Relaxed structures from a DFT study of Ga on Ge's site next to Ga on Ge's site in Ge (Fd-3m)

They can include metastable forms and reference structures, such as a clean host or a free molecule. Learned potentials proposed many of the starting structures, and made any amorphous part.

A periodic cell (Ga2Ge214, net moment 0.5 μB), relaxed in HSE06:
216
Lattice="-16.9712 0.0001 0 -0.0001 16.9732 0 0 0 -16.9735" pbc="T T T"
Ge -16.259 0.696 -16.255
Ge -10.604 0.709 -16.266
Ge -13.44 3.532 -16.271
Ge -7.764 3.537 -16.265
Ge -16.272 6.357 -16.292
Ge -10.606 6.363 -16.268
Ge -4.961 6.369 -16.255
Ge -13.435 9.195 -16.268
Ge -7.785 9.2 -16.267
Ge -2.125 9.189 -16.271
Ge -16.266 12.023 -16.268
Ge -10.608 12.022 -16.265
Ge -4.948 12.025 -16.266
Ge -13.429 14.845 -16.267
Ge -7.779 14.851 -16.263
Ge -2.12 14.866 -16.265
Ge -4.926 0.731 -16.247
Ga -2.099 3.558 -16.249
Ge -12.023 2.122 -14.853
Ge -0.733 2.101 -14.875
Ge -14.871 4.939 -14.863
Ge -9.189 4.948 -14.854
Ge -3.557 4.924 -14.875
Ge -12.027 7.773 -14.855
Ge -6.374 7.788 -14.853
Ge -0.718 7.758 -14.863
Ge -14.856 10.602 -14.855
Ge -9.198 10.609 -14.85
Ge -3.536 10.606 -14.853
Ge -12.02 13.432 -14.85
Ge -0.71 13.44 -14.854
Ge -14.841 16.257 -14.853
Ge -6.37 2.107 -14.838
Ge -6.365 13.435 -14.848
Ge -9.194 16.265 -14.848
Ge -3.55 16.26 -14.838
Ge -13.434 0.705 -13.438
Ge -7.788 0.709 -13.427
Ge -2.109 0.694 -13.433
Ge -16.274 3.512 -13.448
Ge -10.606 3.535 -13.44
Ge -4.962 3.548 -13.433
Ge -13.446 6.357 -13.446
Ge -7.778 6.365 -13.438
Ge -2.145 6.355 -13.448
Ge -16.272 9.183 -13.446
Ge -10.611 9.19 -13.44
Ge -4.952 9.195 -13.438
Ge -13.439 12.019 -13.44
Ge -7.78 12.021 -13.437
Ge -2.122 12.023 -13.44
Ge -10.608 14.85 -13.437
Ge -4.948 14.841 -13.427
Ge -16.264 14.852 -13.438
Ge -14.849 2.117 -12.022
Ge -9.2 2.121 -12.015
Ge -3.538 2.119 -12.035
Ge -12.027 4.947 -12.029
Ge -6.375 4.948 -12.013
Ge -0.718 4.939 -12.043
Ge -14.857 7.772 -12.03
Ge -9.196 7.778 -12.024
Ge -3.54 7.78 -12.022
Ge -12.024 10.605 -12.025
Ge -6.366 10.609 -12.02
Ge -0.71 10.603 -12.028
Ge -14.852 13.434 -12.024
Ge -9.192 13.437 -12.021
Ge -3.537 13.43 -12.015
Ge -12.02 16.264 -12.02
Ge -6.365 16.265 -12.022
Ge -0.709 16.256 -12.013
Ge -16.263 0.705 -10.608
Ge -10.608 0.707 -10.604
Ge -4.948 0.709 -10.612
Ge -13.435 3.535 -10.609
Ge -7.785 3.536 -10.602
Ge -2.125 3.532 -10.614
Ge -16.271 6.358 -10.619
Ge -10.611 6.364 -10.613
Ge -4.952 6.366 -10.608
Ge -13.438 9.191 -10.613
Ge -7.78 9.193 -10.61
Ge -2.122 9.194 -10.609
Ge -16.265 12.019 -10.613
Ge -10.607 12.022 -10.609
Ge -4.95 12.021 -10.604
Ge -2.121 14.844 -10.602
Ge -13.436 14.85 -10.61
Ge -7.777 14.853 -10.606
Ge -12.02 2.119 -9.193
Ge -6.363 2.122 -9.194
Ge -0.708 2.121 -9.195
Ge -14.855 4.947 -9.199
Ge -3.536 4.949 -9.195
Ge -9.198 4.951 -9.193
Ge -12.024 7.777 -9.197
Ge -6.366 7.782 -9.192
Ge -0.71 7.774 -9.199
Ge -14.852 10.605 -9.197
Ge -9.193 10.609 -9.193
Ge -3.538 10.609 -9.193
Ge -12.021 13.437 -9.193
Ge -6.364 13.44 -9.19
Ge -0.706 13.432 -9.192
Ge -14.848 16.264 -9.192
Ge -9.19 16.267 -9.19
Ge -3.535 16.267 -9.194
Ge -13.43 0.707 -7.781
Ge -7.773 0.71 -7.775
Ge -2.121 0.708 -7.779
Ge -16.265 3.536 -7.78
Ge -10.608 3.539 -7.781
Ge -4.948 3.536 -7.779
Ge -13.438 6.365 -7.784
Ge -7.78 6.367 -7.782
Ge -2.121 6.364 -7.78
Ge -16.264 9.191 -7.784
Ge -10.607 9.194 -7.781
Ge -4.95 9.199 -7.782
Ge -13.435 12.023 -7.781
Ge -7.776 12.026 -7.777
Ge -2.119 12.022 -7.781
Ge -16.262 14.849 -7.782
Ge -10.604 14.854 -7.777
Ge -4.947 14.857 -7.775
Ge -14.842 2.122 -6.372
Ge -9.193 2.123 -6.365
Ge -3.531 2.126 -6.36
Ge -0.709 4.949 -6.362
Ge -12.02 4.951 -6.37
Ge -6.365 4.953 -6.366
Ge -14.851 7.778 -6.368
Ge -9.192 7.781 -6.364
Ge -3.536 7.787 -6.372
Ge -12.021 10.609 -6.365
Ge -6.363 10.612 -6.361
Ge -0.706 10.61 -6.37
Ge -14.848 13.438 -6.364
Ge -9.189 13.44 -6.361
Ge -3.535 13.437 -6.365
Ge -12.017 16.267 -6.361
Ge -6.357 16.274 -6.355
Ge -0.704 16.265 -6.366
Ge -16.253 0.71 -4.961
Ge -13.428 3.537 -4.959
Ge -7.779 3.54 -4.952
Ge -16.263 6.366 -4.952
Ge -10.608 6.367 -4.954
Ge -4.948 6.376 -4.962
Ge -13.435 9.194 -4.953
Ge -2.12 9.201 -4.959
Ge -16.262 12.022 -4.954
Ge -2.117 14.851 -4.952
Ge -10.601 0.711 -4.946
Ge -4.938 0.719 -4.931
Ge -2.119 3.539 -4.939
Ge -7.776 9.197 -4.95
Ge -10.604 12.026 -4.949
Ge -4.946 12.028 -4.946
Ge -13.432 14.854 -4.95
Ge -7.771 14.859 -4.944
Ge -12.022 2.123 -3.534
Ge -6.354 2.146 -3.526
Ge -0.694 2.11 -3.541
Ge -14.84 4.949 -3.547
Ge -9.194 4.953 -3.536
Ge -3.548 4.963 -3.541
Ge -12.02 7.782 -3.537
Ge -6.364 7.779 -3.536
Ge -0.709 7.789 -3.547
Ge -14.848 10.61 -3.537
Ge -9.189 10.612 -3.534
Ge -3.535 10.608 -3.534
Ge -12.017 13.441 -3.534
Ge -6.356 13.448 -3.528
Ge -0.705 13.436 -3.536
Ge -14.85 16.266 -3.536
Ge -9.182 16.274 -3.528
Ge -3.512 16.276 -3.526
Ge -13.439 0.71 -2.12
Ge -7.757 0.719 -2.111
Ge -2.1 0.733 -2.099
Ge -10.605 3.536 -2.121
Ge -16.258 3.551 -2.136
Ge -4.923 3.557 -2.099
Ge -13.434 6.366 -2.126
Ge -7.787 6.375 -2.121
Ge -2.107 6.371 -2.136
Ge -16.263 9.196 -2.126
Ge -10.608 9.199 -2.123
Ge -4.947 9.191 -2.12
Ge -13.43 12.022 -2.123
Ge -7.772 12.029 -2.119
Ge -2.121 12.025 -2.121
Ge -16.254 14.843 -2.121
Ge -10.601 14.858 -2.119
Ge -4.938 14.873 -2.111
Ge -14.864 2.121 -0.709
Ge -9.188 2.126 -0.703
Ga -3.558 2.1 -0.724
Ge -12.023 4.949 -0.708
Ge -0.731 4.927 -0.727
Ge -6.368 4.962 -0.719
Ge -14.849 7.78 -0.711
Ge -9.199 7.786 -0.707
Ge -3.536 7.765 -0.709
Ge -12.02 10.609 -0.709
Ge -6.362 10.608 -0.706
Ge -0.708 10.606 -0.708
Ge -14.843 13.431 -0.707
Ge -9.193 13.436 -0.705
Ge -3.532 13.442 -0.703
Ge -12.022 16.268 -0.706
Ge -6.356 16.274 -0.682
Ge -0.696 16.262 -0.719

A periodic cell (Ga2Ge214, charge -2), relaxed in HSE06:
216
Lattice="-16.9712 0.0001 0 -0.0001 16.9732 0 0 0 -16.9735" pbc="T T T"
Ge -10.604 0.71 -16.268
Ge -4.934 0.723 -16.298
Ge -13.446 3.535 -16.268
Ge -7.757 3.535 -16.268
Ga -2.138 3.518 -16.285
Ge -16.262 6.367 -16.294
Ge -10.605 6.362 -16.266
Ge -13.428 9.201 -16.268
Ge -7.781 9.197 -16.265
Ge -2.122 9.183 -16.268
Ge -16.266 12.024 -16.266
Ge -10.609 12.02 -16.266
Ge -4.947 12.026 -16.268
Ge -13.432 14.849 -16.265
Ge -7.788 14.842 -16.273
Ge -2.123 14.873 -16.268
Ge -16.28 0.71 -16.247
Ge -4.946 6.349 -16.247
Ge -12.024 2.123 -14.855
Ge -6.348 2.103 -14.855
Ge -0.723 2.154 -14.868
Ge -14.867 4.949 -14.854
Ge -9.184 4.945 -14.858
Ge -3.503 4.934 -14.868
Ge -12.022 7.777 -14.852
Ge -6.363 7.779 -14.862
Ge -0.709 7.762 -14.853
Ge -14.852 10.607 -14.852
Ge -9.194 10.61 -14.852
Ge -3.534 10.605 -14.855
Ge -12.019 13.436 -14.852
Ge -6.364 13.44 -14.852
Ge -0.713 13.446 -14.858
Ge -14.85 16.266 -14.862
Ge -9.189 16.266 -14.852
Ge -3.555 16.282 -14.856
Ge -2.102 0.711 -13.454
Ge -4.946 3.555 -13.454
Ge -13.439 0.707 -13.438
Ge -7.778 0.717 -13.438
Ge -16.262 3.509 -13.435
Ge -10.605 3.537 -13.44
Ge -13.442 6.359 -13.444
Ge -7.774 6.364 -13.439
Ge -2.149 6.367 -13.435
Ge -16.27 9.187 -13.444
Ge -10.607 9.192 -13.438
Ge -4.95 9.19 -13.438
Ge -13.437 12.023 -13.438
Ge -7.777 12.023 -13.439
Ge -2.121 12.024 -13.44
Ge -16.266 14.856 -13.439
Ge -10.606 14.853 -13.439
Ge -4.94 14.852 -13.438
Ge -14.84 2.129 -12.013
Ge -9.195 2.12 -12.02
Ge -3.534 2.123 -12.044
Ge -6.363 4.941 -12.024
Ge -0.709 4.949 -12.04
Ge -12.022 4.951 -12.026
Ge -14.853 7.777 -12.026
Ge -9.19 7.777 -12.026
Ge -3.529 7.789 -12.013
Ge -12.022 10.608 -12.024
Ge -6.363 10.608 -12.025
Ge -0.707 10.607 -12.026
Ge -14.852 13.44 -12.026
Ge -9.191 13.439 -12.024
Ge -3.537 13.434 -12.02
Ge -12.022 16.267 -12.025
Ge -6.363 16.268 -12.028
Ge -0.716 16.267 -12.024
Ge -16.264 0.707 -10.612
Ge -10.609 0.708 -10.607
Ge -4.944 0.713 -10.617
Ge -13.428 3.535 -10.601
Ge -7.781 3.538 -10.606
Ge -2.122 3.535 -10.62
Ge -16.27 6.359 -10.615
Ge -10.607 6.365 -10.611
Ge -4.95 6.365 -10.612
Ge -13.438 9.192 -10.611
Ge -7.777 9.193 -10.61
Ge -2.122 9.201 -10.601
Ge -16.264 12.023 -10.611
Ge -10.606 12.023 -10.61
Ge -4.949 12.021 -10.607
Ge -2.119 14.849 -10.606
Ge -13.437 14.853 -10.61
Ge -7.776 14.854 -10.611
Ge -12.018 2.122 -9.191
Ge -6.361 2.121 -9.196
Ge -0.71 2.123 -9.197
Ge -3.534 4.948 -9.197
Ge -14.852 4.951 -9.195
Ge -9.194 4.95 -9.193
Ge -12.022 7.778 -9.195
Ge -6.363 7.778 -9.195
Ge -0.707 7.777 -9.195
Ge -14.851 10.607 -9.195
Ge -9.191 10.608 -9.195
Ge -3.536 10.611 -9.192
Ge -12.021 13.438 -9.195
Ge -6.363 13.439 -9.194
Ge -0.707 13.436 -9.193
Ge -14.851 16.267 -9.195
Ge -9.191 16.267 -9.195
Ge -3.536 16.269 -9.196
Ge -13.434 0.708 -7.781
Ge -7.776 0.707 -7.779
Ge -2.123 0.71 -7.777
Ge -16.266 3.536 -7.778
Ge -10.609 3.536 -7.782
Ge -4.947 3.535 -7.777
Ge -13.437 6.364 -7.78
Ge -7.777 6.364 -7.779
Ge -2.121 6.362 -7.778
Ge -16.264 9.192 -7.779
Ge -10.606 9.193 -7.779
Ge -4.95 9.195 -7.781
Ge -13.436 12.023 -7.779
Ge -7.777 12.024 -7.779
Ge -2.121 12.02 -7.782
Ge -16.265 14.853 -7.779
Ge -10.606 14.853 -7.779
Ge -4.95 14.854 -7.779
Ge -14.847 2.12 -6.368
Ge -9.2 2.123 -6.372
Ge -3.534 2.123 -6.354
Ge -0.713 4.945 -6.357
Ge -12.019 4.95 -6.367
Ge -6.364 4.951 -6.362
Ge -14.852 7.777 -6.363
Ge -9.191 7.778 -6.364
Ge -3.537 7.782 -6.368
Ge -12.021 10.608 -6.364
Ge -6.363 10.608 -6.363
Ge -0.707 10.61 -6.367
Ge -14.851 13.439 -6.364
Ge -9.19 13.439 -6.363
Ge -3.534 13.43 -6.373
Ge -12.021 16.267 -6.363
Ge -6.358 16.272 -6.359
Ge -0.707 16.266 -6.362
Ge -16.265 0.717 -4.95
Ge -13.433 3.538 -4.954
Ge -7.788 3.529 -4.961
Ge -4.94 6.364 -4.95
Ge -2.119 9.196 -4.953
Ge -2.128 14.842 -4.961
Ge -10.606 0.707 -4.949
Ge -4.948 0.709 -4.934
Ge -2.123 3.535 -4.929
Ge -16.265 6.363 -4.946
Ge -10.606 6.364 -4.949
Ge -13.437 9.193 -4.949
Ge -7.776 9.192 -4.948
Ge -16.265 12.024 -4.949
Ge -10.606 12.024 -4.95
Ge -4.95 12.024 -4.948
Ge -13.438 14.854 -4.948
Ge -7.775 14.855 -4.948
Ge -12.023 2.121 -3.534
Ge -6.366 2.149 -3.538
Ge -0.711 2.103 -3.52
Ge -14.85 4.941 -3.536
Ge -3.555 4.947 -3.521
Ge -9.189 4.951 -3.536
Ge -12.022 7.778 -3.535
Ge -6.362 7.775 -3.535
Ge -0.717 7.779 -3.536
Ge -14.852 10.608 -3.535
Ge -9.191 10.608 -3.536
Ge -3.536 10.607 -3.534
Ge -12.021 13.439 -3.536
Ge -6.358 13.444 -3.53
Ge -0.707 13.441 -3.536
Ge -14.854 16.268 -3.535
Ge -9.186 16.272 -3.53
Ge -3.508 16.264 -3.539
Ge -13.444 0.713 -2.116
Ge -7.761 0.709 -2.121
Ge -2.154 0.723 -2.106
Ge -10.604 3.535 -2.119
Ge -4.934 3.504 -2.106
Ge -16.28 3.555 -2.119
Ge -2.103 6.349 -2.118
Ge -13.439 6.365 -2.122
Ge -7.778 6.365 -2.112
Ge -16.264 9.191 -2.122
Ge -10.609 9.195 -2.122
Ge -4.944 9.185 -2.116
Ge -13.434 12.021 -2.122
Ge -7.776 12.024 -2.122
Ge -2.123 12.026 -2.119
Ge -16.264 14.852 -2.112
Ge -10.606 14.854 -2.122
Ge -4.948 14.869 -2.121
Ge -14.871 2.123 -0.706
Ge -9.181 2.123 -0.706
Ga -3.517 2.14 -0.689
Ge -12.024 4.948 -0.706
Ge -6.348 4.947 -0.727
Ge -0.723 4.935 -0.676
Ge -14.84 7.789 -0.701
Ge -9.195 7.782 -0.709
Ge -3.534 7.758 -0.706
Ge -12.018 10.611 -0.708
Ge -6.361 10.607 -0.708
Ge -0.71 10.605 -0.706
Ge -14.847 13.435 -0.709
Ge -9.2 13.43 -0.706
Ge -3.534 13.448 -0.706
Ge -12.023 16.269 -0.708
Ge -6.366 16.264 -0.681
Ge -0.711 16.282 -0.727
